Calculated properties

Ta<sub>2</sub>C (P-3m1, no. 164), tungsten diffusing by the vacancy mechanism, substitutional on the Ta site, paired with V_Ta
functional: PBEsol on r2SCAN geometries
remark: not checked against measurements
solute–vacancy binding enthalpy at 0 K (positive when the pair is bound): 0.15 eV

gas-phase reaction Ir(MeCp)(cod) → Ir(MeCp) + cod, cod: 1,5-cyclooctadiene
functional: CCSD(T)//PBE0-D3(BJ)
remark: not checked against measurements
ΔH<sub>rxn</sub> at 298 K: 509.3 kJ/mol

amorphous 1:2:1 indium-gallium-zinc oxide, O atom (neighbours Ga at 1.82 Å (which has 4 O), In at 2.06 Å (4 O), In at 2.24 Å (5 O); 3.21 Å from the defect) at an O vacancy (charge +2; the missing O was bonded to 2 Ga and 1 Zn; nearest metals Zn at 2.1 Å, Ga at 2.7 Å, Ga at 2.9 Å, Ga at 3.3 Å and Ga at 3.3 Å)
functional: r2SCAN
remark: such values missed their lab check; a learned potential made the glass; includes a lasting rearrangement of the glass; the sign means little, as η is near 1
¹⁷O C_Q: 4.72 MHz
electric-field-gradient (EFG) asymmetry η: 0.93

amorphous 3:1:1 indium-gallium-zinc oxide, In atom (bonded to 5 O at 2.02 to 2.55 Å), melt-quench model no. 1, without defects
functional: r2SCAN with semicore states
remark: such values missed their lab check, which had only other elements; a learned potential made the glass; the sign means little, as η is near 1
quadrupole coupling constant C_Q of ¹¹⁵In: -357 MHz

gaseous IrF2Cl, name: chlorodifluoroiridium
functional: ωB97X-D3(BJ)
harmonic frequency 1 of 6 (lowest to highest): 138 1/cm
harmonic frequency 2 of 6 (lowest to highest): 198 1/cm
harmonic frequency 3 of 6 (lowest to highest): 203 1/cm
harmonic frequency 4 of 6 (lowest to highest): 423 1/cm
harmonic frequency 5 of 6 (lowest to highest): 701 1/cm
harmonic frequency 6 of 6 (lowest to highest): 702 1/cm

the gas-phase dissociative ionization e⁻ + BCl(OH) → BCl + OH⁺ + 2 e⁻
functional: CCSD(T)//ωB97X-D3(BJ)
remark: not checked against measurements
thermochemical threshold E<sub>th</sub>(0 K): 17.40 eV

reaction Al(Me-amd)I2* → AlI2* + Me-amd* on Al-terminated θ-CuAl2(001), Me-amd: N,N'-dimethylacetamidinate
functional: r2SCAN+rVV10//rev-vdW-DF2
remark: the same calculation in rev-vdW-DF2 missed its lab check; only an estimate, as no saddle converged
intrinsic activation energy of the surface step, from the adsorbed reactant: 0.72 eV
saddle-point energy with respect to the gaseous reactant: -1.60 eV

a-HfO<sub>2</sub> (6.7 OH/nm²), reaction HfCl4 → HfCl3* + Cl* at a full inhibitor layer of butylamine (bound by BuNH2 + OH* → C4H10N* + H2O; 4.2 per nm²), less one molecule per cell,, 1.19 nm² surface unit cell
functional: r2SCAN+rVV10
remark: not checked against measurements; one patch of a glass that a learned potential made
ΔE<sub>r</sub> for forming the adsorbed products from the non-interacting reactants: -1.85 eV

gas-phase dissociative electron attachment e⁻ + Ta(iPr)F4 → Ta(iPr)F3⁻ (rearranged) + F
functional: PBE0-D3(BJ)//ωB97X-D3(BJ)
remark: not checked against measurements
thermochemical threshold E<sub>th</sub>(0 K): 4.95 eV

a-In-Zn-O (cation ratio In:Zn = 1:1), O atom (bonded to 3 In and 1 Zn; to 4 In and 1 Zn without the defect; 3.10 Å from the defect) at an O vacancy (charge +2; the missing O was bonded to 4 In; nearest metals In at 1.8 Å, In at 2.3 Å, In at 2.7 Å, In at 2.7 Å and In at 3.4 Å)
functional: LAK on r2SCAN geometries
remark: such values missed their lab check; a learned potential made the glass; the structure isn't a minimum in HSE06; includes a lasting rearrangement of the glass
¹⁷O C_Q: 5.01 MHz

zinc blende SiGe, germanium vacancy (VGe), alloy with ordered site occupancy, spin-only moment 1 μ_B at charge state -1, 2 μ_B at charge state -2
functional: HSE06
remark: the same atoms are lower as another defect; the spin is unsure; from an extrapolated curve; such barriers missed their lab check, and real ones can be far lower
classical hole-capture energy barrier from the crossing of the configuration-coordinate curves, initial charge -2: 0.62 eV

CH<sub>2</sub>C(CH)CH_ads → CH<sub>2</sub>CCH_ads + CH_ads step on the Ru/Si-terminated surface of CsCl-type RuSi(110)
functional: harmonic transition-state theory on r2SCAN+rVV10//rev-vdW-DF2
remark: the same calculation in rev-vdW-DF2 missed its lab check on barriers
lg(k<sub>fwd</sub>/s⁻¹) at 200 °C: 1.1
lg(k<sub>fwd</sub>/s⁻¹) at 300 °C: 3.2
lg(k<sub>fwd</sub>/s⁻¹) at 400 °C: 4.7
log₁₀(k_−1/s⁻¹), reverse step, per site with θ = 1 for each reacting adsorbate, T = 300 °C: 5.5

(111) face of platinum with one oxygen atom incorporated substitutionally in its first atomic layer, O moves off-site on relaxation
functional: BEEF-vdW on rescaled rev-vdW-DF2 geometries
remark: the same calculation in rev-vdW-DF2 missed its lab check on pure metals; metastable, as the impurity lies lower away from the site
energy to replace one platinum atom with oxygen, using gaseous H<sub>2</sub>O minus H<sub>2</sub> as the source and solid platinum as the sink: 2.07 eV
energy of segregation from the corresponding site 4.6 Å deep to this site (negative if favorable): -1.38 eV

an isolated pair of neutral Br and La atoms, lowest electronic state found, spin-unrestricted
functional: scalar-relativistic MP2
remark: unlike r2SCAN's
number of excess majority-spin electrons at a distance of 0.45 Å: 0.00
number of excess majority-spin electrons at a distance of 1.2 Å: 0.00
number of excess majority-spin electrons at a distance of 1.3 Å: 2
number of excess majority-spin electrons at a distance of 1.6 Å: 0.00
number of excess majority-spin electrons at a distance of 1.8 Å: 0.00
number of excess majority-spin electrons at a distance of 2 Å: 0.00

gaseous Ta(O)Me3, name: trimethyloxotantalum
functional: B2GP-PLYP-D3(BJ)//ωB97X-D3(BJ)
remark: not checked against measurements
vertical ionization energy: 10.08 eV
IP_ad: 9.44 eV
adiabatic electron affinity (EA_a): 0.10 eV
anion vertical detachment energy: 0.71 eV

amorphous In-Zn oxide (In:Zn = 1:3), Zn atom (with a share of the trapped electrons; neighbours O at 1.93 and 2.04 Å; nearest metal Zn at 2.48 Å; 2.03 Å from the defect) at an O vacancy holding one H (charge -1; as H on metal; the missing O was bonded to 1 In and 3 Zn; nearest metals Zn at 1.9 Å, Zn at 2.0 Å, Zn at 2.1 Å, In at 2.1 Å and Zn at 3.0 Å)
functional: r2SCAN
remark: not checked against measurements; a learned potential made the glass; it may ionize in a larger cell; metals trap two of the electrons, and in HSE06 such forms are almost never as stable as charge +1; without the cell's charged background, about 0.2 eV higher per unit of positive charge; with the core hole its sign may differ
Zn 1s XPS binding energy shift (initial-state approximation) referenced to the mean of all Zn sites in the defect-free film: 1.21 eV
defect-induced initial-state shift in the Zn 1s binding energy of the same atom: 1.14 eV